Computed values

In2F3 (C2/m) | r2SCAN+SOC | intrinsic Seebeck coefficient along the direction of highest electrical conductivity at 600 K 45 uV/K | intrinsic Seebeck coefficient along the direction of highest electrical conductivity at 900 K 2 uV/K | undoped Seebeck coefficient along the second-best conducting direction at 600 K -318 uV/K | undoped Seebeck coefficient along the second-best conducting direction at 900 K -201 uV/K | S (undoped, third-best conducting axis, 600 K) -781 uV/K | S (undoped, third-best conducting axis, 900 K) -547 uV/K
CuNb3O8 (copper niobium oxide) (P21/c), p-type conduction | r2SCAN+SOC (remark: The undoped crystal's own electrons and holes change the coefficient by 10 μV/K or more up to 10¹⁹ per cm³ at 600 K and up to 10²⁰ at 900 K, and the second set's often at heavier doping and lower temperature too. Those values, of which some even have their sign reversed, hang on the gap, and on giving electrons and holes the same relaxation time. r2SCAN usually makes a gap too narrow. HSE06 gives these bands a gap of 1.76 eV; The holes are so heavy that they may hop rather than move in bands, which the calculation assumes) | 300 K Seebeck coefficient when doped to 1e+18 carriers per cubic centimeter 744 uV/K | 300 K Seebeck coefficient when doped to 1e+19 carriers per cubic centimeter 546 uV/K | 300 K Seebeck coefficient when doped to 1e+20 carriers per cubic centimeter 347 uV/K | 300 K Seebeck coefficient when doped to 1e+21 carriers per cubic centimeter 147 uV/K
trirutile zinc tantalate, p-type conduction | r2SCAN+SOC | (PF/τ)_max (300 K, abs(S) ≥ 100 μV/K) 6.2 ×10¹⁰ W/(m K² s)
Sr2(CN2)F2 (P-3m1), at 600 K | r²SCAN | phonon frequency at 50% of cumulative κ_lat (grain size 100 nm) 83 cm^-1 | phonon frequency at 90% of cumulative κ_lat (grain size 100 nm) 171 cm^-1
Cd2BeO3 (cadmium beryllium oxide) (Cmc21) | r²SCAN | V/N 12.1 Å3/atom
Zr2Ni2Sn (P42/mnm) | r²SCAN | square root of the c-axis mean-square displacement (MSD) of Zr at 298 K 0.070 Å | √⟨u_⊥c²⟩ of Zr at 298 K 0.072 Å | square root of the c-axis mean-square displacement (MSD) of Ni at 298 K 0.087 Å | √⟨u_⊥c²⟩ of Ni at 298 K 0.075 Å | square root of the c-axis mean-square displacement (MSD) of Sn at 298 K 0.081 Å | √⟨u_⊥c²⟩ of Sn at 298 K 0.070 Å
Ag2MgGeS4 (Pmn21) | r2SCAN+SOC | intrinsic carrier density at 900 K 5.2e+15 per cm³
Sr6Fe(CN2)2N3 (P21212) | r²SCAN | energy above hull (E_hull) 0.0 meV atom⁻¹ | cohesive energy per atom 4.87 eV/atom | ρ_calc 4.16 g/cc
Ho2SiO4S (Pbcm) | r²SCAN | Ho RMS displacement per axis at 0 K 0.031 Å | Si RMS displacement per axis at 0 K 0.039 Å | O RMS displacement per axis at 0 K 0.053 Å | S RMS displacement per axis at 0 K 0.052 Å
Ga4SnO8 (C2/m), at 300 K | r²SCAN | lattice thermal conductivity (κl) along [100] 9.0 W/(m K) | lattice thermal conductivity along the b axis 20 W/(m K) | κL,c 12 W/(m K)
Pb2As3O6Br (P21/m) | r²SCAN | vibrational free energy at 50 K 51 meV atom⁻¹ | vibrational free energy at 100 K 47 meV atom⁻¹ | vibrational free energy at 200 K 28 meV atom⁻¹ | vibrational free energy at 298 K 2 meV atom⁻¹ | vibrational free energy at 600 K -119 meV atom⁻¹ | vibrational free energy at 1000 K -335 meV atom⁻¹
GdZnAsO (P4/nmm), at 300 K | r²SCAN | lattice thermal conductivity 6.1 W/(m K) | lattice thermal conductivity without isotope scattering 6.1 W/(m K) | phonon thermal conductivity for a grain size of 100 nm 4.3 W/(m K) | lattice thermal diffusivity 2.9 mm²/s | constant-volume heat capacity 2.13 MJ/(m³ K) | specific-heat-weighted anharmonic phonon linewidth in percent of frequency 2.0